Crystal	Theory	Average electron effective mass [m0]
brucite H₂MgO₂	PBE+D3(BJ)	0.43